{"formula": "non-crystalline In-Zn oxide of metal composition In:Zn = 1:3", "case": "O atom (bonded to 4 In; 2.74 Å from the defect) at an O vacancy (charge +2; the missing O was bonded to 2 In and 2 Zn; nearest metals Zn at 2.1 Å, Zn at 2.5 Å, In at 2.5 Å, Zn at 2.9 Å and In at 2.9 Å)", "xc": "HSE06 on r²SCAN geometries", "remark": "such values missed their lab check; a learned potential made the glass; includes a lasting rearrangement of the glass", "oxygen-17 quadrupolar coupling C_Q [MHz]": 2.36}
{"formula": "amorphous In-Ga-Zn oxide (In:Ga:Zn = 2:1:3)", "case": "O atom (bonded to 2 In, 1 Ga and 1 Zn; 3.05 Å from the defect) at interstitial H (charge -1; as a hydroxyl; nearest metals Zn at 2.4 Å, Zn at 2.5 Å, Ga at 2.5 Å, In at 2.8 Å and Ga at 3.0 Å)", "xc": "LAK on r²SCAN geometries", "remark": "such values missed their lab check; a learned potential made the glass; metals trap two of the electrons, and in HSE06 such forms are almost never as stable as charge +1; includes a lasting rearrangement of the glass", "oxygen-17 quadrupolar coupling C_Q [MHz]": 2.25}
{"formula": "aqueous-phase scission of the silicon–oxygen bond in Si(OH)₂F-OSiH₃ (a molecular model for SiO₂) by the F⁻ ion", "case": "4 further explicit waters, etchant at 1 mol/L, associative path", "xc": "PBE0-D3(BJ)/SMD//B3LYP-D4", "remark": "this method missed its lab check", "ΔG(separated reactants → reactant complex) at 25 °C [kJ mol⁻¹]": -8.3, "free energy of the Si–F bond-forming transition state TS1 relative to the isolated reactants at 25 °C [kJ mol⁻¹]": 19.9, "relative Gibbs energy of the intermediate adduct (25 °C, separated reactants taken as zero) [kJ mol⁻¹]": 1.2, "free energy of the second transition state (Si–O bond breaking) relative to the isolated reactants at 25 °C [kJ mol⁻¹]": 56.5, "ΔG_PC relative to isolated reactants (T = 25 °C) [kJ mol⁻¹]": 15.5}
{"formula": "α-quartz SiO2", "sg": "P3221", "case": "C on O's site next to interstitial Li, net spin 1 μB at charge +2 and 2 μB at charge +1, in a metastable form at charge +2", "xc": "DD-r²SCAN", "remark": "one charge is never the lowest (negative U); it has rearranged away from the named sites; the pair isn't bound at some charges; one vibration describes it poorly; such barriers missed their lab check, and real ones can be far lower", "classical hole capture barrier at charge +1 from the configuration coordinate diagram [eV]": 0.10, "Marcus barrier height for hole trapping at the defect with charge +1 [eV]": 0.10}
{"formula": "non-crystalline In-Ga oxide of metal composition In:Ga = 1:2", "case": "In atom (with a share of the trapped electrons; neighbours O at 2.13, 2.14, 2.22 and 2.25 Å; H at 2.33 Å; nearest metal Ga at 2.62 Å; 1.63 Å from the defect) at an O vacancy holding one H (charge -1; as H on metal; the missing O was bonded to 2 In and 1 Ga; nearest metals In at 1.6 Å, Ga at 1.8 Å, In at 2.5 Å, Ga at 3.1 Å and Ga at 3.3 Å)", "xc": "r2SCAN meta-GGA", "remark": "such values missed their lab check, which had only other elements; a learned potential made the glass; metals trap two of the electrons, and in HSE06 such forms are almost never as stable as charge +1", "indium-115 quadrupolar coupling C_Q [MHz]": -215, "quadrupolar asymmetry parameter η_Q": 0.38}
{"formula": "Al(CH3CH(CH2)CH3) adsorbed on Al-terminated D023-ZrAl3(110)", "xc": "RPBE//rev-vdW-DF2", "remark": "the same calculation in rev-vdW-DF2 missed its lab check", "formation energy, ΔE_form, using solid Al, CH₄ gas and H₂ gas as references [eV]": 2.98}
{"formula": "Cl/In₀.₅Ga₀.₅As(110) with 8.2 Cl atoms nm⁻² adsorbed on the originally clean surface", "case": "reaction 1/2 Cl2(g) → Cl(surface), 1.46 nm² cell", "xc": "HSE06//r²SCAN+rVV10", "remark": "r2SCAN+rVV10 missed its lab check on metals; a rebuilt layer, which a real surface needn't reach; the alloy is an ordered stand-in", "mean differential reaction energy over the range from zero to this coverage [eV]": -1.57, "coverage-averaged reaction energy, 5.5 nm⁻² → this coverage [eV]": -1.26}
{"formula": "a shorted capacitor of polar (Pca21) Hf0.5Zr0.5O2 (111) between Ru(0001) electrodes", "case": "6 cation planes thick, ordered alloy, hcp Ru strained to fit the film, abrupt single-domain model, polarization counted from cubic fluorite, with Zn in place of all the outermost cations and 1 O removed for each outermost cation at its top interface, polarized away from the top interface", "xc": "LDA on r²SCAN+rVV10 geometries", "remark": "not checked against measurements", "change in electron barrier height at the top interface relative to the stoichiometric interface [eV]": 1.04}
{"formula": "Si-O bond breaking by H2O in the water-solvated SiF₃-OSi(OH)₃ cluster model of SiO₂", "case": "1 further explicit water, in pure water, associative path", "xc": "PBE0-D3(BJ)/SMD//B3LYP-D4", "remark": "this method missed its lab check; the vibrations don't confirm a saddle", "G_rel of the 3rd TS (H transfer, T = 25 °C, zero at separated reactants) [kJ mol⁻¹]": 49.9}
{"formula": "Si-C cleavage by F⁻(aq) in SiF₃-C(SiH₃)₃ (cluster model for SiC or SiCO)", "case": "3 further explicit waters, etchant at 1 mol/L, associative path", "xc": "ωB97M-V/SMD//B3LYP-D4", "remark": "this method missed its lab check; the change with temperature is unreliable; rough, as its top isn't a saddle", "Gibbs free energy of activation ΔG‡ at 80 °C for the greatest climb from the reactants or any previously reached minimum [kJ mol⁻¹]": 95.3, "log10 of the pseudo-first-order Eyring rate constant per bond in s⁻¹ at 80 °C and 1 mol/L etchant": -1.2}
{"formula": "one O atom on free-standing monolayer h-BN with a 21.8° tilt grain boundary of pentagons and heptagons containing B–B bonds", "case": "the relaxed defect's two sides differ, and one is called the upper", "xc": "rev-vdW-DF2 on r²SCAN+rVV10 geometries", "remark": "barely checked against measurements", "adsorption energy E_ads at the most favourable site (referenced to the free atom, positive means bound) [eV]": 7.14, "adsorption energy vs ½ O₂ at the lowest-energy site [eV]": -4.08, "energy relative to an adatom on the pristine sheet, at its deepest site [eV]": -5.20}
{"formula": "perovskite-phase SrHfO₃ with 1 zinc and 2 niobium co-substituted for hafnium in every 8 formula units", "case": "lowest arrangement found, stress-free, space group P-1, pseudocubic axes a ≤ b ≤ c, single domain at 0 K and fixed strain", "xc": "DFT (PBEsol)", "remark": "the same calculation in r2SCAN+rVV10 missed its lab check", "smallest principal component of the static permittivity tensor": 36.1, "median eigenvalue of the static permittivity tensor ε_s": 39.3, "static dielectric constant κ along the highest-permittivity principal axis": 47.1}
{"formula": "(0001) face of wurtzite-structure ZnO after hydroxylation, carrying 5.6 OH bridges per nm²", "case": "surface Zn atom (bonded to 4 O; 1.2 Å below the adsorbate-free surface's top heavy atom) beside intact adsorbed H2S, coverage 0.92 per nm²", "xc": "r²SCAN on r²SCAN+rVV10 geometries", "remark": "the slab has an unscreened polarization field; at best metastable, as a reacted form is lower; a bond of the surface opens", "ground-state partial charge on Zn from Bader analysis [e]": 1.28, "atoms-in-molecules (AIM) charge on Zn with the core vacancy present and its charge counted [e]": 1.87}
{"formula": "pristine (0001) facet of Re", "case": "ordered monolayer of the phosphonic acid C6H7O3P (R-PO(OH)2 → RPO3H* + ½ H2, R = phenyl), 4.36 molecules per nm², 2 per cell", "xc": "r²SCAN+rVV10 on rev-vdW-DF2 geometries", "remark": "not checked against measurements", "grafting energy per molecule from the vapour onto the ungrafted surface (favourable when negative) [eV]": -2.92, "work function of the bare surface [eV]": 5.17}
{"formula": "a-SiCN:H (21 at.% H, Si₄₆N₃₂C₂₆H₂₈)", "case": "reaction Si-H + H2 → Si-H + H2 of one molecule with one Si-H bond, at one 1.49 Å bond picked as typical, with the attacked Si bonded to 1 H, 2 N and 1 C, and the leaving H to 1 Si", "xc": "r²SCAN+rVV10", "remark": "this method missed its lab check on reaction energies; the glass is a bond-switching model; this glass's gap and easiest reactions may be those of defects; an exchange, so it measures only a rearrangement of the glass", "reaction free energy ΔG (T = 25 °C, p = 1 bar for each gas, byproduct desorbed into the gas) [eV]": 0.00, "reaction free energy ΔG (T = 400 °C, p = 1 bar for each gas, byproduct desorbed into the gas) [eV]": 0.00, "reaction free energy ΔG (T = 900 °C, p = 1 bar for each gas, byproduct desorbed into the gas) [eV]": 0.00}
{"formula": "ordered Hf₀.₅Zr₀.₅O₂", "sg": "Pc", "case": "La–F defect pair (La_{Zr}–F_{O}), polar orthorhombic phase, Hf and Zr in alternate (001) planes, charge -1, spin 1/2, on the O site with 1 Hf and 2 Zr at a mean 2.11 Å, about C1 symmetry, nucleus: Zr with 6 O at 2.11 to 2.42 Å and 1 F at 2.17 Å, with the most spin", "xc": "PBEsol on HSE06 geometries", "remark": "hardly checked against measurements for such a metal; this charge is never the stable one; much of the isotropic part may be the PAW potential's error; the isotropic part is numerically unsure by about 3 MHz; the orbital term is left out, and may be large; the isotropic part lacks core polarization", "isotropic component of the ⁹¹Zr hyperfine tensor [MHz]": 53.7}